formula; symmetry; system; functional; remark; result
the gas-phase reaction SiMe3(NHSiMe3) + NH3 → SiMe2(NH2)(NHSiMe3) + CH4; -; -; r²SCAN-D4//PBE0-D3(BJ); -; ΔrH(298 K) -67.8 kJ mol⁻¹
the reaction Mo((CH3)3CN)2(N(CH3)2)2* → Mo(CH3C(CH2)(CH3)N)((CH3)3CN)(N(CH3)2)2* + H* on Mo(111); -; -; rev-vdW-DF2; this method puts whole depositions too far uphill; reaction energy with each species adsorbed separately -0.27 eV
the aqueous cleavage of the Y-O bond of YCl2(H2O)-OY(OH)2(H2O) (a cluster model of Y2O3) by HF with H3O⁺; -; 3 further explicit waters, etchant at 1 mol/L, its parts already together, a path on which the metal first binds the new group; LC-ωPBE-D3(BJ)/SMD//B3LYP-D4; "this method missed its lab check; includes the metal's uptake of water; the metal may hold too few waters; forms with a further bridge, which can be much lower, were left out"; "Gibbs free energy of the reactant complex relative to the separated reactants at 25 °C -188.8 kJ mol⁻¹; Gibbs energy of activation Δ‡G for TS1 measured from the isolated reactants (formation of the Y-F bond, 25 °C) -169.3 kJ mol⁻¹; Gibbs energy with respect to the infinitely separated reactants of the intermediate with the bond intact and a new group other than water coordinated to the metal at 25 °C -219.2 kJ mol⁻¹; ΔG‡(TS2) with respect to the separated reactants for Y–O bond scission at 25 °C -162.2 kJ mol⁻¹; relative Gibbs energy of the post-reaction complex (25 °C, separated reactants as zero) -174.4 kJ mol⁻¹"
silylation channel of the gas-phase Ga(CH₃)₃ + SiH₄ reaction leading to Ga(SiH₃)(CH₃)₂ + CH₄; -; -; PW6B95-D3(BJ)//ωB97X-D3(BJ); not checked against measurements; singlet TS enthalpy relative to isolated reactants (T = 298 K) 137.9 kJ mol⁻¹
one F atom replacing one O atom in amorphous In-Zn oxide (In:Zn atomic ratio 2:1); -; mean over sites; HSE06 (relaxed in HSE06); "a learned potential made the glass; not checked against measurements; only 8 of 16 sites gave a value; some sites trap no further electrons; some of its traps are shallow in r2SCAN, and may ionise in a larger cell"; (-/+) charge transition level below the CBM -1.06 eV
HfN; Fm-3m; Au on Hf's site; r2SCAN; -; "net Bader charge of gold 0.16 e; magnetic moment on the Au atom 0.0 μ_B; defect relaxation volume 5.2 Å³; shortest Au-N interatomic distance 2.25 angstrom; shortest Au-Hf interatomic distance 2.88 angstrom"
clean Cu(111); -; "reaction Ru(tmm)(CO)3 → Ru(tmm)(CO)2* + CO* (Ru(tmm)(CO)3 = tricarbonyl(trimethylenemethane)ruthenium) at a full inhibitor layer of butylamine (bound by BuNH2 → C4H10N* + ½ H2; 6.1 per nm²), less one molecule per cell,, 1.48 nm² cell"; rev-vdW-DF2//r²SCAN+rVV10; not checked against measurements; reaction energy from the separated reactants to the adsorbed products 2.60 eV
gaseous FeH(CO); -; name: carbonylhydridoiron; ωB97M-V//ωB97X-D3(BJ); "not checked against measurements; spin-contaminated"; "vertical electron affinity 0.69 eV; EA (adiabatic) 0.84 eV; anion VDE 1.04 eV"
amorphous SiO2 with 4.1 OH per nm²; -; "reaction Si(OH)(OtBu)3 → C12H27O4Si* + H* (by O-H scission, opening one of the surface's Si-O bonds; Si(OH)(OtBu)3 = tris(tert-butoxy)(hydroxy)silane), 1.45 nm² cell"; r²SCAN+rVV10; "this method missed its lab check on barriers; one patch of a glass that a learned potential made; the slab has a lower form"; "activation energy from the adsorbed state 1.27 eV; TS energy relative to separated reactants -0.26 eV"
amorphous Si3N4 with 4.3 NH2 and 4.3 NH per nm²; -; "tetrakis(dimethylamido)molybdenum adsorbed on a full inhibitor layer of acetic acid (bound by AcOH + NH2* → C2H3O2* + NH3; 4.3 per nm²), less one molecule per cell,, 1.16 nm² cell"; HSE06-D3(BJ)//r²SCAN+rVV10; "not checked against measurements; one patch of a glass that a learned potential made; the slab has a lower form"; non-dissociative adsorption energy (negative if bound) -0.85 eV
amorphous In-Ga-Zn oxide (In:Ga:Zn = 4:1:1); -; "Zn atom (neighbours O at 1.92, 2.07, 2.10 and 2.22 Å; H at 1.76 Å; nearest metal In at 2.78 Å; 1.64 Å from the defect) at an O vacancy holding one H (charge -1; as H on metal; the missing O was bonded to 3 In and 1 Zn; nearest metals Zn at 1.6 Å, In at 2.1 Å, In at 2.2 Å, In at 3.6 Å and In at 3.7 Å)"; r2SCAN; "such values missed their lab check; a learned potential made the glass; it may ionize in a larger cell; metals trap two of the electrons, and in HSE06 such forms are almost never as stable as charge +1; includes a lasting rearrangement of the glass"; "⁶⁷Zn quadrupole coupling C_Q (eQV_zz/h) 32.3 MHz; quadrupolar asymmetry parameter η_Q 0.31"
single Mo adatom on one pseudomorphic layer of W grown on Ta(110); -; -; RPBE; "not checked against measurements; the added element's arrangement is assumed"; lowest hopping diffusion barrier 0.899 eV
CH₃NH adsorption on Ru/Si-terminated CsCl-type RuSi(110); -; -; r²SCAN+rVV10//rev-vdW-DF2; the same calculation in rev-vdW-DF2 missed its lab check; formation energy relative to CH₄(g), NH₃(g) and H₂(g) 0.63 eV
gas-phase reaction MoO2Cl → MoO2 + Cl; -; -; a collision-limit estimate on ωB97M(2)//PBE0-D3(BJ) with Lindemann falloff; not checked against measurements; log₁₀ k_ub (s⁻¹), upper bound at T = 300 °C and p(N₂) = 100 Pa -27.5
adsorbed AlH(N(CH₃)₂)2 on Al₃Sc(111) (Al/Sc termination); -; -; rev-vdW-DF2; this method missed its lab check; "energy of adsorption (negative = exothermic) -2.11 eV; formation energy relative to Al(s), CH₄(g), NH₃(g) and H₂(g) 1.54 eV"
gas-phase dissociative electron attachment e⁻ + AlH2(SiMe3) → AlH2⁻ + SiMe3; -; -; CCSD(T)//ωB97X-D3(BJ); not checked against measurements; minimum energy thermochemically required for the reaction at 0 K 1.84 eV
SnO₂:H (P42/mnm, 3.12% of the O sublattice, [H] = 1.7×10²¹ cm⁻³); -; periodic array of neutral dopants, at the undoped r2SCAN lattice, no spin-orbit coupling; HSE06 on r²SCAN geometries; not checked against measurements; ε_F − ε_c for the undoped host with a jellium background at matched electron concentration 1.672 eV
gaseous GeHI2; -; name: diiodogermyl radical; r²SCAN-D4//ωB97X-D3(BJ); not checked against measurements; "vertical IE 8.30 eV; IE_ad 7.67 eV; EA (adiabatic) 3.10 eV"
the reaction CH2NH2* → CH2* + NH2* on Al-terminated Al3Ti(110); -; -; optB88-vdW//rev-vdW-DF2; the same calculation in rev-vdW-DF2 missed its lab check; forward activation barrier from the adsorbed reactant 1.25 eV
H adatom on the Rh(111) surface with an initial SiCl areal density of 7.0 nm⁻²; -; 1.01 nm² cell; rev-vdW-DF2; -; minimum adsorbate–surface H–Rh distance 1.82 angstrom
Si₀.₅Ge₀.₅(100)-2×1 surface with one chlorine atom bonded to each end of every dimer; -; reaction SiH3Me → SiH2Me* + H* (SiH3Me = methylsilane), 1.22 nm² cell, gas at 10 Pa; transition-state theory on HSE06-D3(BJ)//r²SCAN+rVV10; "r2SCAN+rVV10 missed its lab check on sticking probabilities; one random arrangement of the alloy; with estimated vibrations"; lg(k/s⁻¹) for the reaction starting from the adsorbed state, 250 °C -5.9
amorphous In-Ga-Zn oxide (In:Ga:Zn = 3:2:1); -; O atom (bonded to 1 In, 2 Ga and 1 Zn at 1.90 to 2.29 Å), defect-free, quenched sample 1; HSE06 on r²SCAN geometries; "such values missed their lab check; a learned potential made the glass"; electric quadrupole coupling constant C_Q of the O-17 nucleus 3.09 MHz
amorphous Si₂N₂O surface with 1.7 NH₂/nm², 3.4 OH/nm² and 3.4 NH/nm²; -; etch step (*NH)2(*O)SiF + HF(g) → (*NH)2SiF2 + *OH (HF breaking the Si-O back bond), at the Si that starts bonded to F at 1.59, O at 1.64, N at 1.69 and N at 1.71 Å, whose 1.64 Å bond breaks, 1.18 nm² cell; RPBE//r²SCAN+rVV10; "r2SCAN+rVV10 missed its lab check on barriers; its edge-sharing tetrahedra may be unusually reactive; one patch of a glass that a learned potential made; one site of one small amorphous model; the surface is metastable, as it has a lower form"; "activation barrier relative to the adsorbed reactants 1.51 eV; barrier height relative to the separated reactants 1.37 eV; reverse activation energy 1.77 eV"
amorphous phase of In-Ga-Zn-O with 1:2:1 cation stoichiometry; -; "Ga atom (neighbours O at 1.80, 1.85 and 1.86 Å; H at 1.58 Å; nearest metal Zn at 2.98 Å; 1.58 Å from the defect) at an O vacancy holding one H (charge -1; as H on metal; the missing O was bonded to 3 Ga; nearest metals Ga at 1.4 Å, Zn at 2.0 Å, Ga at 2.3 Å, Zn at 3.0 Å and Ga at 3.2 Å)"; r²SCAN ΔSCF; "not checked against measurements; a learned potential made the glass; metals trap two of the electrons, and in HSE06 such forms are almost never as stable as charge +1; without the cell's charged background, about 0.2 eV higher per unit of positive charge"; Ga 2p XPS binding energy shift vs. the mean over Ga atoms in the defect-free film -0.21 eV
an O vacancy with added F near the interface of amorphous Al2O3 on amorphous InGaZnO4; -; 5.1 Å into the amorphous Al2O3 from interface 1; r2SCAN; "one site in one model; a nearby site is lower; a lower state of another sort isn't counted; a lower structure may be missing; not checked against measurements"; "ΔE of the passivation reaction with F₂ molecules as reference, E_F = midgap of a-InGaZnO₄ (ΔE < 0 exothermic) -4.63 eV; ΔE of the reaction defect + HF → passivated defect + 1/2 H₂ at E_F = midgap of amorphous InGaZnO₄ (ΔE < 0 exothermic) -1.81 eV"
the aqueous cleavage of the Si-O bond of SiF2-O in the ring SiF2O(SiH2O)3 (a cluster model of SiO2) by water (helped by H3PO4); -; 3 further explicit waters, etchant at 1 mol/L, associative path; LC-ωPBE-D3(BJ)/SMD//B3LYP-D4; "this method missed its lab check; the change with temperature is unreliable"; "log10 of the reaction rate per bond in 1/s from the Eyring equation at 80 °C with 1 M etchant 3.9; log10 of the reaction rate per bond in 1/s from the Eyring equation at 160 °C with 1 M etchant 3.3"
pair of neutral Al and Sc atoms in vacuum; -; lowest electronic state found, relative to the separate atoms; scalar-relativistic PBE0; not checked against measurements; "pair potential V(r) at r = 0.45 Å 858.2 eV; pair potential V(r) at r = 0.5 Å 633.3 eV; pair potential V(r) at r = 0.6 Å 372.4 eV; pair potential V(r) at r = 0.7 Å 239.6 eV; pair potential V(r) at r = 0.8 Å 164.3 eV; pair potential V(r) at r = 0.9 Å 112.5 eV"
Cl substituting for Al at the coincidence interface of NiAl(110) with Ta-terminated WC-type TaN(0001); -; one solute atom per 1.51 nm², matched at 13:20 surface cells, rotated by 16.1°, TaN strained by 1.5% and -0.6%; r2SCAN; "this method missed its lab check; an idealized interface, with no sites tried inside the TaN; the host has moments that may be an artifact; the conductor would break within itself first"; "free-surface minus interface segregation energy per solute atom (Rice-Wang, negative = embrittling), with the solute on the TaN fracture surface -3.56 eV; segregation-induced change in W_sep per unit area (solute staying on the TaN fracture surface) -0.38 J m⁻²"
InGaZnO4; P2/m; interstitial Ga, Ga and Zn ordered in rows, charge +3; r2SCAN; "such values missed their lab check, which had only other elements; metastable, as the same atoms form a lower defect"; "initial-state shift in Ga 2p core-electron binding energy (ΔCEBE) from its perfect-crystal value, for a single atom 1.3 Å from the defect center 1.38 eV; initial-state shift in Zn 2p core-electron binding energy (ΔCEBE) from its perfect-crystal value, for a single atom 1.3 Å from the defect center 2.48 eV; initial-state shift in Ga 2p core-electron binding energy (ΔCEBE) from its perfect-crystal value, for a single atom 2.8 Å from the defect center 1.11 eV; initial-state shift in Ga 2p core-electron binding energy (ΔCEBE) from its perfect-crystal value, for a single atom 2.9 Å from the defect center 0.95 eV; initial-state shift in In 3d core-electron binding energy (ΔCEBE) from its perfect-crystal value, for a single atom 3.1 Å from the defect center 1.06 eV; initial-state shift in In 3d core-electron binding energy (ΔCEBE) from its perfect-crystal value, for a single atom 3.5 Å from the defect center 1.37 eV"
insertion reaction GeCl₄ + SiCl₂ → GeCl₃SiCl₃ in the gas phase; -; -; ωB97M-V//ωB97X-D3(BJ); -; "reaction enthalpy ΔH_r (298 K) -176.1 kJ mol⁻¹; Δ_rG(100 °C, 1 bar) -114.1 kJ mol⁻¹; Δ_rG(200 °C, 1 bar) -96.3 kJ mol⁻¹; Δ_rG(300 °C, 1 bar) -78.4 kJ mol⁻¹; Δ_rG(400 °C, 1 bar) -60.5 kJ mol⁻¹"
H₂O + I → HI + OH reaction with all species adsorbed on Ru(0001); -; -; r²SCAN+rVV10//rev-vdW-DF2; not checked against measurements; reaction energy with each species adsorbed separately 2.02 eV
an isolated pair of neutral W and Bi atoms; -; lowest electronic state found, relative to the separate atoms; scalar-relativistic PBE0; not checked against measurements; "pair potential V(r) at r = 1 Å 359.3 eV; pair potential V(r) at r = 1.1 Å 231.8 eV"